| compound | symmetry | system | theory | remark | result |
|---|---|---|---|---|---|
| 2H-WS2 | P63/mmc | vacancy of W next to interstitial H, 2H polytype, at the measured lattice, charge -2, Cs symmetry, local vibrational mode: the 2nd highest of 3, a bend or wag of H across its bond to S | DFT-r2SCAN | - | H→D isotope shift of the defect's harmonic vibrational frequency -196.5 1/cm; ν(H)/ν(D) (harmonic, H → D at the defect) 1.382; harmonic isotope shift for ³²S → ³⁴S at an S atom 1.35 Å from the defect's H -0.7 1/cm |
| interstitial H near the interface of Si3N4 on GaN(1-100) | - | 0.0 Å into the GaN from interface 2, bonded to 1 N at charge +1, bonded to 1 Si at charge -1, Fermi level at the VBM of GaN, against H2 molecules | DFT-r2SCAN | one site in one model; its depth differs with its charge; not checked against measurements | E_form(q = +1) -2.08 eV; E_form(q = -1) 3.64 eV |
| the aqueous cleavage of the Zr-N bond of ZrF3-NHZr(OH)3 (a cluster model of the oxidised surface of a nitride of Zr) by H2O2 (keeping its O-O bond) | - | 3 further explicit waters, etchant at 1 mol/L, a path on which the metal first binds the new group | ωB97M-V/SMD//B3LYP-D4 | this method missed its lab check; the metal has fewer neighbors than in many solids, so may react far more easily than its film; the metal may hold too few waters; ωB97M-V's barriers on metals are below measured ones; forms with a further bridge, which can be much lower, were left out | Gibbs energy of activation at 25 °C taken as the largest increase from the reactants or any preceding minimum 68.2 kJ mol⁻¹; log10 of the per-bond transition state theory rate in s⁻¹ at 25 °C in 1 M etchant 0.8 |
| dissociation of adsorbed CH₃CH(CH₃)OH to adsorbed CH₃CH(CH₂)OH and H on Mo(110) with 2.3 preadsorbed acetylacetonate ligands per nm² | - | 1.75 nm² cell, acac: acetylacetonate | r2SCAN+rVV10//rev-vdW-DF2 | the same calculation in rev-vdW-DF2 missed its lab check on clean surfaces' barriers; the layer has a lower arrangement that the search missed; the clean surface's cell may differ in width | difference in gas-referenced transition-state energy between the covered and clean surfaces (covered − clean) 0.45 eV |
| Si• with Ge, O and Si back bonds near the interface of HfO₂/SiO₂ on Si₀.₅Ge₀.₅(001) coherently strained to Si | - | 0.7 Å into the Si0.5Ge0.5 from interface 1, the upper (001) face of Si0.5Ge0.5 against SiO2, total charge 0, reaction: Si-H → bare Si + H in a nearby bond | r2SCAN + transition-state theory with a kT/h prefactor | one path at one site in one model; the same calculation in HSE06 missed its lab check | log₁₀ of the forward reaction rate (s⁻¹) including zero-point energy at 125 °C -25.1; log₁₀ of the forward reaction rate (s⁻¹) including zero-point energy at 400 °C -9.3; log10 of the reverse-reaction rate per second with zero-point vibrational energy correction, 125 °C 3.0; log10 of the reverse-reaction rate per second with zero-point vibrational energy correction, 400 °C 7.3 |
| H-Ge(111) surface with each top Ge atom singly terminated | - | etch step (*Ge)GeH3 + HF(g) → *GeH + GeH3F(g) (HF breaking the last Ge-Ge back bond), 1.25 nm² surface cell | HSE06-D3(BJ)//r2SCAN+rVV10 with a ωB97M-V cluster correction | not checked against measurements | reactant adsorption energy (negative if bound) -0.15 eV; reaction energy from separated reactants to separated products 0.15 eV; reaction energy from separated reactants to adsorbed products -0.08 eV; desorption energy E_des of the volatile product 0.23 eV |
| OsSi | Pm3̄m, no. 221 | freestanding 3.95 nm (110) film, 19-atomic-layer-thick film | PBEsol on rescaled r2SCAN geometries | this method missed its lab check on elements' work functions | work function Φ 5.14 eV |
| hexagonal La2O3 | P-3m1 | Si on La's site next to Y on La's site, charge 0, spin 1/2, about Cs symmetry, nucleus: La with 7 O at 2.37 to 2.83 Å, 5.2 Å from the atom with the most spin | PBEsol on HSE06 geometries | this charge is never the stable one; the isotropic part lacks core polarization | A_iso(¹³⁹La) -1.04 MHz; ¹³⁹La dipolar hyperfine term A_dip (A∥ = A_iso + 2A_dip) 3.72 MHz |
| CoSi | P2₁3, no. 198 | Cl interstitial, HCl and H₂ partial pressures of 1 bar each, compound formation neglected | RPBE on rescaled r2SCAN geometries | not checked against measurements; the small cell strains the interstitial, raising its energy | log10 of the chlorine solubility (atoms per host atom) at 100 °C -131.5; log10 of the chlorine solubility (atoms per host atom) at 400 °C -75.3; log10 of the chlorine solubility (atoms per host atom) at 800 °C -49.2 |
| a 6-atom Mn cluster on bare β-Si3N4(0001) | - | lowest heaped or upright form | r2SCAN+rVV10 | an atom lies within the surface; the surface is metastable, as it has a lower form | shortest Mn-Mn distance in the cluster 2.60 angstrom; distance to the nearest surface N atom 1.97 angstrom; cluster charge by Bader (QTAIM) partitioning 4.19 e; Σm_Hirshfeld over the cluster atoms (spin only) 0.1 μ_B; adhesion energy of the cluster to the support, without cluster relaxation energy (positive = attractive) 15.86 eV |
| fluorine-terminated (101) surface of α-cristobalite SiO₂ with 4.9 F atoms/nm² | - | C atom (in C9H17N2Zr; bonded to 3 H and N; one of 4 alike) of reacted ZrCp(NMe2)3 (split into C9H17FN2Zr (with F from the slab, with no bond to the surface) and C2H6N (on Si)), coverage 0.61 × 10¹⁴ cm⁻² | HSE06 ΔSCF on r2SCAN+rVV10 geometries | not checked against measurements; other products may be lower | ΔBE(C 1s) relative to C bound to 3 H and N in CpZr(NMe2)3 vapor 0.46 eV |
| amorphous phase of In-Ga-Zn-O with 2:1:3 cation stoichiometry | - | Zn atom (bonded to 4 O; 3.91 Å from the defect) at interstitial H (charge -1; as H on metal; nearest metals Zn at 1.7 Å, Zn at 1.9 Å, Zn at 2.5 Å, Zn at 2.8 Å and Zn at 3.1 Å) | DFT-r2SCAN | such values missed their lab check; a learned potential made the glass; usually not the lowest form at this charge; includes a lasting rearrangement of the glass | ⁶⁷Zn NQCC (C_Q) 19.8 MHz; EFG asymmetry parameter η 0.58 |
| pristine MgO(100) | - | ordered monolayer of the alcohol C12H26O (R-OH → RO* + H*, R = dodecyl, H* on a surface anion), molecular coverage 3.25 nm⁻², 2 per periodic cell | optB88-vdW on rev-vdW-DF2 geometries | this kind of calculation missed its lab check; such changes were mostly too negative; protons moved, so the layer isn't quite the equation's product | change in work function after coating, taken as the vacuum-level step with band bending neglected 0.04 eV |
| interstitial Ir atom in sp²-bonded a-BN | - | total charge +1, E_F halfway between the band edges, sample mean over cells with the metal at each cell's lowest-energy site | DD-PBE0 on r2SCAN geometries | not checked against measurements; the glass is a bond-switching model; the guest binds to a flaw of the glass in some cells; the glass settled further in some cells | solution energy referenced to the isolated Ir atom -3.76 eV |
| adsorbed Sn monomer on the clean (001) surface of beta-Mo₂N | - | - | RPBE | the same calculation in r2SCAN+rVV10 missed its lab check on barriers | lowest hopping diffusion barrier 0.916 eV |
| gaseous PH2(NHtBu) | - | name: (tert-butylamino)phosphine | G0W0@ωB97X-D3(BJ)//ωB97X-D3(BJ) | - | IE of occupied level 1, numbered from the top with degenerate levels merged 9.2 eV; IE of occupied level 2, numbered from the top with degenerate levels merged 9.5 eV; IE of occupied level 3, numbered from the top with degenerate levels merged 11.9 eV; IE of occupied level 4, numbered from the top with degenerate levels merged 12.3 eV; IE of occupied level 5, numbered from the top with degenerate levels merged 13.1 eV; IE of occupied level 6, numbered from the top with degenerate levels merged 13.3 eV |